Calculated properties

## a-In-Ga-O (cation ratio In:Ga = 1:5), Ga atom (bonded to 5 O; 3.03 Å from the defect) at interstitial H (charge -1; as H on metal; nearest metals In at 1.8 Å, Ga at 2.5 Å, Ga at 2.7 Å, Ga at 2.9 Å and Ga at 3.0 Å)
HSE06 on r2SCAN geometries results
remark: such values missed their lab check; a learned potential made the glass; usually not the lowest form at this charge
quadrupole coupling C_Q of ⁷¹Ga: -17.9 MHz